Computed values

r²SCAN molecular dynamics predicts that one impact of a neutral 25 eV Ar atom on β-Si3N4(0001) with 6.0 F and 6.0 NH per nm² (incident along the normal, on a line that passes 0.15 Å from H 0.7 Å above the top and 0.52 Å from N 0.2 Å below the top, slab at 0 K) (remark: one trajectory, not a mean) has a max. recoil energy (target H atoms) of 2.16 eV and a max. recoil energy (target F atoms) of 0.44 eV.
HSE06 predicts that Ta on Hf's site next to Y on Hf's site in monoclinic HfO2 [P21/c] (charge +1, spin 1/2, about C1 symmetry, nucleus: O with 1 Ta at 1.90 Å, 1 Hf at 2.18 Å and 1 Y at 2.21 Å, 2.88 Å from the atom with the most spin) has an atomic p spin population ρ$_p$ (PAW sphere) of 0.016 electrons.